Calculated properties

According to r²SCAN, CaSe2 (C2/c) has an electronic band gap at the r2SCAN level without SOC of 0.67 eV.